Calculated properties

r2SCAN+D3(BJ)-ATM run on tetragonal Sr2Zn4InAl3 (space group P-4m2), neutral vacant zinc site (VZn) (site 2 of 3), 30-atom supercell finished: density of states within about 0.4 eV of the Fermi energy = 0.380 states/eV per atom